{"compound": "SiClF adsorbed on Co/Si-terminated CoSi(100)", "method": "rev-vdW-DF2", "shortest bond from adsorbate Si to surface Co [Å]": 2.25, "shortest bond from adsorbate Si to surface Si [Å]": 2.56, "shortest bond from adsorbate Cl to surface Co [Å]": 2.39, "F-Si bond length within the adsorbate [Å]": 1.62, "Si-Cl bond length within the adsorbate [Å]": 2.26}
{"compound": "amorphous SiO2 with 4.1 OH per nm²", "system": "reaction O-H* + (O)2Zr(NMe2)2* → (O)3Zr(NMe2)* + HNMe2 (later ligand exchange; following O-H* + Zr(NMe2)4 → O-Zr(NMe2)3* + HNMe2 and then O-H* + O-Zr(NMe2)3* → (O)2Zr(NMe2)2* + HNMe2; the grafted Zr is bonded to two O of the surface), 1.45 nm² cell", "method": "ωB97M-V//r2SCAN+rVV10 with a CCSD(T) cluster correction", "remark": "r2SCAN+rVV10 missed its lab check on barriers; may be largely strain; no saddle was found; one patch of a glass that a learned potential made", "overall barrier (largest rise from any state to a later one, desorption included) [eV]": 1.12}
{"compound": "amorphous Si3N4 with 4.3 NH2 and 4.3 NH per 100 Å² of surface", "system": "reaction Ru(chd)(CO)3 → RuC9H8O3(NH2)* (in which the surface's Si-N bond parts, with what it took from the surface in brackets; Ru(chd)(CO)3 = tricarbonyl(1,3-cyclohexadiene)ruthenium) at a full inhibitor layer of acetylacetone (enol) (bound by Hacac + NH2* → C5H7O2* + NH3; 3.4 per nm²), less one molecule per cell,, 1.16 nm² cell", "method": "HSE06-D3(BJ)//r2SCAN+rVV10", "remark": "not checked against measurements; a lower path may exist; its edge-sharing tetrahedra may be unusually reactive; one patch of a glass that a learned potential made; the slab has a lower form", "transition-state energy (relative to the separated reactants) [eV]": 1.13, "activation barrier (from the adsorbed state) [eV]": 1.90, "shift of the transition-state energy by the inhibitor (inhibited less uninhibited surface, each at its best site) [eV]": 0.33}
{"compound": "wurtzite AlN co-doped with Zn (8.33% of cation sites) and Si (8.33% of cation sites)", "system": "(0001) film at +2% biaxial strain, one quasi-random Al40Zn4Si4N48 cell", "method": "DFT (LDA)", "remark": "the same calculation in r2SCAN+rVV10 missed its lab check", "electromechanical coupling kt² [%]": 12.0}
{"compound": "r-TiAl2", "system": "r2SCAN structure", "method": "DFT (r2SCAN)", "ballistic conductance per area (across the (001) plane) [×10¹⁵ S/m²]": 0.266, "ballistic conductance per area (across the (100) plane) [×10¹⁵ S/m²]": 0.401, "ballistic conductance per area (across the (110) plane) [×10¹⁵ S/m²]": 0.412, "ballistic conductance per area (across the (101) plane) [×10¹⁵ S/m²]": 0.398, "ballistic conductance per area (across the (111) plane) [×10¹⁵ S/m²]": 0.410}
{"compound": "hydroxylated bixbyite In2O3(111) surface bearing 3.4 bridging OH/nm², after 3.4 OH/nm² were substituted by Cl", "system": "reaction OH(surface) + 1/2 Cl2(g) → Cl(surface) + 1/2 O2(g) + 1/2 H2(g), 1.78 nm² cell", "method": "rev-vdW-DF2//r2SCAN+rVV10", "remark": "not checked against measurements", "mean reaction energy (from zero up to this coverage) [eV]": 0.90}
{"compound": "Si(100)-p(2×2) (clean, buckled dimers)", "system": "surface Si atom (bonded to 3 Si, and to B of the adsorbate; 0.3 Å below the adsorbate-free surface's top heavy atom) beside intact adsorbed BH3, coverage 0.85 per nm²", "method": "r2SCAN ΔSCF on r2SCAN+rVV10 geometries", "remark": "its lab check passed, but had no case like this; partly dissociated, with a bond stretched by over 18%", "core-level Si 2p3/2 binding energy (from the vacuum level of the adsorbate-free surface, calibrated to one measured line) [eV]": 104.05, "core-level Si 2p3/2 binding-energy shift (relative to the substrate's own line) [eV]": -0.19, "initial-state part of the Si 2p3/2 shift (relative to the substrate's own line) [eV]": -0.28, "final-state (screening) part of the Si 2p3/2 shift (relative to the substrate's own line) [eV]": 0.09}
{"compound": "H2O* + F* → HF* + OH* on Cu(111)", "method": "harmonic transition-state theory on optB88-vdW//rev-vdW-DF2", "remark": "the same calculation in rev-vdW-DF2 missed its lab check on barriers; a lower minimum lies just before the saddle", "log10 of the forward rate constant in s⁻¹ (200 °C, per site at unit coverages)": 10.5, "log10 of the forward rate constant in s⁻¹ (300 °C, per site at unit coverages)": 10.8, "log10 of the forward rate constant in s⁻¹ (400 °C, per site at unit coverages)": 11.1}
{"compound": "a-InGaZnO4 (low density, 5.53 g/cc)", "system": "O atom (bonded to 2 In and 1 Ga at 1.89 to 2.11 Å), defect-free, quenched sample 2", "method": "LAK on r2SCAN geometries", "remark": "such values missed their lab check; a learned potential made the glass", "quadrupole coupling C_Q of ¹⁷O [MHz]": 4.39}
{"compound": "amorphous In-Ga-Zn oxide (In:Ga:Zn = 3:1:1)", "system": "In atom (bonded to 5 O; 3.07 Å from the defect) at interstitial H (charge +1; as a hydroxyl; nearest metals In at 2.4 Å, In at 2.5 Å, In at 2.6 Å, Ga at 3.1 Å and In at 3.1 Å)", "method": "LAK on r2SCAN geometries", "remark": "such values missed their lab check, which had only other elements; a learned potential made the glass", "quadrupole coupling C_Q of ¹¹⁵In [MHz]": -210}
{"compound": "cyclo[C(CH2CH3)CH2CH2CH2CH]* + * → cyclo[C(CH2CH3)CH2CH2CHCH]* + H* over Mo(110)", "method": "optB88-vdW//rev-vdW-DF2", "remark": "the same calculation in rev-vdW-DF2 missed its lab check", "activation barrier from the adsorbed reactant [eV]": 0.42, "energy of the transition state relative to the gas-phase reactant [eV]": -1.20}
{"compound": "amorphous InGaZnO_x (In/Ga/Zn molar ratio 2/2/1)", "system": "In atom (bonded to 6 O; 3.49 Å from the defect) at interstitial H (charge +1; as a hydroxyl; nearest metals In at 2.3 Å, Ga at 2.6 Å, In at 2.6 Å, In at 2.7 Å and Ga at 2.9 Å)", "method": "LAK on r2SCAN geometries", "remark": "such values missed their lab check, which had only other elements; a learned potential made the glass", "quadrupole coupling C_Q of ¹¹⁵In [MHz]": 136}
{"compound": "wurtzite AlN", "space_group": "P63mc", "system": "vacancy of N next to interstitial H, in its lowest form at each charge", "method": "hybrid DFT (HSE06)", "remark": "not checked against measurements", "transition level above valence band (-1/-2) [eV]": 5.25, "pressure coefficient of the transition level's height above the valence band (-1/-2) [meV/GPa]": 11, "pressure coefficient of the transition level's depth below the conduction band (-1/-2) [meV/GPa]": 33}
{"compound": "bond scission in SiBr3N(CH3)2* giving N(CH3)2* and SiBr3* on C49-TiSi2(021) terminated by Si atoms (lattice constants a < c < b)", "method": "optB88-vdW//rev-vdW-DF2", "remark": "the same calculation in rev-vdW-DF2 missed its lab check; only an estimate, as no saddle converged", "activation barrier from the adsorbed reactant [eV]": 1.38, "energy of the transition state relative to the gas-phase reactant [eV]": 0.50}
{"compound": "substitutional chlorine impurity (Cl_O) in amorphous In-Ga-Zn-O of composition In:Ga:Zn = 1:2:1", "system": "charge -1, as a chloride ion, with two electrons trapped near it, with Cl bonded to Ga at 2.19 Å, Zn at 2.58 Å, In at 2.99 Å", "method": "DFT (r2SCAN)", "remark": "a learned potential made the glass; in a larger cell the conduction band may take its electrons; the ion has left its site, so it's more like an interstitial near a neutral vacancy", "highest harmonic wavenumber of the defect's atoms, with the host held [cm-1]": 344, "Bader charge of that Cl [e]": -0.65}
{"compound": "wurtzite AlN with Lu on 16.7% of the cation sites", "system": "(0001) film at +1% biaxial strain, one quasi-random Al40Lu8N48 cell, lowest unconstrained path found for polarization reversal in 48 formula units", "method": "DFT (r2SCAN)", "remark": "not checked against measurements", "switching barrier [meV per formula unit]": 69.6}
{"compound": "amorphous In-Ga-Zn oxide (In:Ga:Zn = 1:3:2)", "system": "O atom (neighbours Ga at 1.85 Å (which has 4 O), Zn at 1.92 Å (4 O), Zn at 1.93 Å (4 O)), defect-free, quenched sample 2, 1 eV broadening, energy scale calibrated to ZnO's measured peak", "method": "r2SCAN with a full core hole", "remark": "such values missed their lab check; a learned potential made the glass", "onset of the O K-edge absorption (where the cross-section reaches 0.25 Mb) [eV]": 531.89, "centroid of the O K-edge absorption (over 528 to 548 eV) [eV]": 538.69, "peak energy of the O K-edge absorption (1st of 2 peaks) [eV]": 534.3, "peak energy of the O K-edge absorption (2nd of 2 peaks) [eV]": 543.5}
{"compound": "an adatom of Cu on free-standing monolayer 2H-MoS2", "method": "r2SCAN+rVV10", "remark": "not checked against measurements", "binding energy of the free neutral atom to the sheet (positive if bound) [eV]": 1.79}
{"compound": "the reaction Ti(N(CH3)2)* → Ti(CH3NCH2)* + H* on N/Ti-terminated TiN(100)", "method": "harmonic transition-state theory on optB88-vdW//rev-vdW-DF2", "remark": "the same calculation in rev-vdW-DF2 missed its lab check on barriers; the barrier may be too low, as DFT didn't follow the whole path", "log10 of the forward rate constant in s⁻¹ (200 °C)": 8.0, "log10 of the forward rate constant in s⁻¹ (300 °C)": 8.9, "log10 of the forward rate constant in s⁻¹ (400 °C)": 9.5}
{"compound": "hexagonal ScAuSi", "space_group": "P-6m2", "system": "r2SCAN structure", "method": "DFT (r2SCAN)", "mean Fermi velocity [×10⁵ m/s]": 4.90}
{"compound": "a-MoO3 with 4.1 OH/nm² (Mo native oxide model)", "system": "reaction C3H9OSi* + H2 → C3H10OSi + H* at a full inhibitor layer of (dimethylamino)trimethylsilane (bound by SiMe3(NMe2) + H* → SiC3H9* + C2H7N; 2.7 per nm²), 1.46 nm² cell", "method": "HSE06-D3(BJ)//r2SCAN+rVV10", "remark": "r2SCAN+rVV10 missed its lab check on layers' densities and losses; a higher saddle may lie on the way; one patch of a glass that a learned potential made", "activation barrier (from the adsorbed state) [eV]": 1.04, "transition-state energy (relative to the separated reactants) [eV]": 1.04}
{"compound": "initially clean monoclinic ZrO2(-111) with 3.0 HF per nm² adsorbed", "system": "1.33 nm² cell", "method": "rev-vdW-DF2//r2SCAN+rVV10", "remark": "a rebuilt layer, which a real surface needn't reach", "shift of the vacuum level from the unmodified surface (against the potential deep in the slab) [eV]": -0.34}
{"compound": "H_i defect in amorphous In-Ga-Zn oxide, cation ratio In:Ga:Zn = 3:2:1", "system": "174-atom sample no. 4, Fermi level at the conduction band minimum, against ½H2", "method": "HSE06 (relaxed in HSE06)", "remark": "a learned potential made the glass; the activation energy is too high, to judge by measurements", "lowest formation energy plus long-range migration barrier (charge +1) [eV]": 0.08}
{"compound": "amorphous InGaZnO_x (In/Ga/Zn molar ratio 5/1/6)", "system": "O atom (bonded to 1 In and 2 Zn; 3.86 Å from the defect) at an O vacancy holding two H (charge 0; as two H on metals; the missing O was bonded to 3 In; nearest metals In at 2.0 Å, In at 2.4 Å, In at 2.5 Å, In at 2.6 Å and In at 3.1 Å)", "method": "DFT (r2SCAN)", "remark": "such values missed their lab check; a learned potential made the glass; includes a lasting rearrangement of the glass", "quadrupole coupling C_Q of ¹⁷O [MHz]": -3.03, "field-gradient asymmetry η": 0.81}
{"compound": "the transition state of the gas-phase silylation Al(CH3)2Cl + SiH4 → Al(SiH3)(CH3)2 + HCl", "system": "singlet path", "method": "ωB97X-D3(BJ)", "H-Cl distance (forming bond) [Å]": 1.42, "H-Cl Mayer bond order (forming bond)": 0.62}
{"compound": "exchange reaction MoO2Br2(g) + Zn(C2H5)2(g) → MoO2(C2H5)Br(g) + Zn(C2H5)Br(g)", "method": "PBE0-D3(BJ)//ωB97X-D3(BJ)", "remark": "not checked against measurements", "reaction enthalpy at 298 K [kJ/mol]": -62.6}
{"compound": "clean ruthenium (0001) surface", "system": "reaction SiMe3(NHSiMe3) → C6H18NSi2* + H* (by C-H scission; SiMe3(NHSiMe3) = hexamethyldisilazane), 1.01 nm² cell", "method": "RPBE//r2SCAN+rVV10", "remark": "not checked against measurements", "reaction energy (from the separated reactants to the adsorbed products, with the surface annealed) [eV]": 0.76}
{"compound": "clean tungsten (110) surface", "system": "reaction Ru(chd)(CO)3 → Ru(chd)(CO)2* + CO* (Ru(chd)(CO)3 = tricarbonyl(1,3-cyclohexadiene)ruthenium), 1.13 nm² cell", "method": "RPBE//r2SCAN+rVV10", "remark": "r2SCAN+rVV10 missed its lab check on barriers", "activation barrier (from the adsorbed state) [eV]": 0.36, "transition-state energy (relative to the separated reactants) [eV]": -2.02}
{"compound": "gas-phase formation of BBr2SiH3 and SiH3Br from BBr3 and Si2H6 by silylation", "method": "ωB97X-D3(BJ)", "B-Br distance (reacting bond in the first reactant) [Å]": 1.89, "B-Br Mayer bond order (reacting bond in the first reactant)": 1.38, "Hirshfeld charge on the B in the first reactant [e]": 0.09, "Si-Si distance (reacting bond in the second reactant) [Å]": 2.33, "Si-Si Mayer bond order (reacting bond in the second reactant)": 0.95, "Hirshfeld charge on the Si at the reaction site in the second reactant [e]": 0.2}
{"compound": "SnO2 (P42/mnm) with Nb on 2.08% of the Sn sites (5.7×10²⁰ cm⁻³)", "system": "periodic array of neutral dopants, at the undoped r2SCAN lattice, no spin-orbit coupling", "method": "TASK on r2SCAN geometries", "remark": "not checked against measurements; dopant states pin the Fermi level, so the carrier count is an estimate", "mean energy of the third-lowest Nb d level in the conduction band (above the valence band edge) [eV]": 4.24, "bottom of the third-lowest Nb d level in the conduction band (above the valence band edge) [eV]": 4.07, "top of the third-lowest Nb d level in the conduction band (above the valence band edge) [eV]": 4.34, "filling of the third-lowest Nb d level in the conduction band [%]": 0.0, "share on Nb of the third-lowest Nb d level in the conduction band [%]": 70}
{"compound": "aqueous W–O cleavage reaction between NH2OH (reacting at its O site) and WO2(OH)-OWO2OH (a molecular model of WO3)", "system": "3 further explicit waters, etchant at 1 mol/L, a path on which the metal first binds the new group", "method": "ωB97M-V/SMD//B3LYP-D4", "remark": "this method missed its lab check; includes the metal's uptake of water; the metal may hold too few waters; forms with a further bridge, which can be much lower, were left out", "electronic energy of the reactant complex relative to the separated reactants [kJ/mol]": -118.1, "electronic energy of the first transition state relative to the separated reactants (W-O forms and H transfer) [kJ/mol]": -110.2, "electronic energy of the first intermediate relative to the separated reactants (with the bond whole and a new group other than water on the metal) [kJ/mol]": -141.8, "electronic energy of the second transition state relative to the separated reactants (H transfer) [kJ/mol]": -79.5, "electronic energy of the second intermediate relative to the separated reactants (with the bond whole and a new group other than water on the metal) [kJ/mol]": -116.1, "electronic energy of the product complex relative to the separated reactants [kJ/mol]": -63.8}
{"compound": "gas-phase reaction GeMe3(iBu) → GeMe3 + iBu", "method": "a collision-limit estimate on CCSD(T)//PBE0-D3(BJ)", "remark": "not checked against measurements", "log10 of an upper bound on the high-pressure rate constant in s⁻¹ (200 °C)": -16.4, "log10 of an upper bound on the high-pressure rate constant in s⁻¹ (300 °C)": -10.1, "log10 of an upper bound on the high-pressure rate constant in s⁻¹ (400 °C)": -5.6}